DFT results

1. Pt2Co3Ni2Al7 (space group P2/m, No. 10): HSE12 net magnetic moment μ 0.32 Bohr magnetons per atom
2. AgAuSn (space group F-43m): r2SCAN volume 22.3 Å³/atom
3. (001)-oriented MnCo8 surface (space group I4/mmm, No. 139), 3.5 Å thick film: r2SCAN mean distance to the closest neighbouring atom 2.416 Å, slab thickness between the outermost nuclei 2.443 Å, minimum interatomic distance 2.380 Å
4. CaOCl (space group C2/m, No. 12), 2D sheet, 1 ML: HSE06+D3 mean distance to the closest neighbouring atom 2.197 Å, thickness between the outermost atoms 5.773 Å, cell parameter a 4.336 Å, b-axis lattice constant 6.248 Å
5. HfPt3Se5Te3 (space group P3m1, No. 156), S atom occupying a Te lattice site (site 2 of 3), sublattice concentration 1/9: r2SCAN+D3(BJ) ΔE_sub -1.40 eV
6. ZrS2I2 (space group C2/m, No. 12), neutral Zr vacancy, supercell size: 30 atoms, reference: pure elements: LDA (remark: doubtful: it includes the strain energy of another functional's geometry) defect formation enthalpy ΔH_f 6.88 eV
7. Sn3GeO8 (space group Cm), neutral Sn vacancy (site 1 of 3), 36-atom cell, from the pure elements: PBEsol defect formation enthalpy ΔH_f 11.76 eV
8. (100)-oriented Sc4CP2 surface (space group Pbam, No. 55), 12.9 Å thick film: MACE-MPA-0 (machine-learned potential) E_surf 1.55 J/m2
9. TaCo2Cu (space group P4/mmm): PBEsol (remark: doubtful: the average over energy may be far from the value at the Fermi level itself, and can even change the other way) density of states N(E) averaged over approximately E_F ± 0.4 eV 0.294 states/eV per atom
10. Ga4NP3 (space group P3m1), (11-20) surface, 9.2 Å film: PBEsol E_surf 0.47 J/m2
11. ordered Sr0.5Ca0.5O (space group P4/mmm, No. 123), neutral Ca self-interstitial, supercell size: 32 atoms, reference: pure elements: HSE06 (remark: doubtful: it includes the strain energy of another functional's geometry) defect formation enthalpy ΔH_f 6.72 eV
12. (11-20)-oriented ScCuSe2 surface (space group P3m1, No. 156), 15.5 Å thick film: rMS-RPBEl CBM depth below vacuum 3.58 eV
13. BaRhBiO6 (space group P312, No. 149), neutral O self-interstitial, 27-site supercell: r2SCAN calculated largest eigenvalue gap in the neighborhood of the Fermi level 0.859 eV, calculated ε(lowest unoccupied) − ε(highest occupied) 0.126 eV
14. Pt4Co3NiGa4 (space group P-1, No. 2): r2SCAN heat of formation -0.40 eV atom⁻¹
15. (10-10)-oriented C14 MgIr2 surface, 13.4 Å thick film: r2SCAN+SOC WF 4.21 eV
16. Ca2Sr6NiPd (space group Amm2, No. 38): PBEsol speed of sound (longitudinal, polycrystalline) 3.285 km s⁻¹, aggregate shear-wave velocity V_S 1.960 km s⁻¹, Debye temperature derived from elastic moduli 188.2 K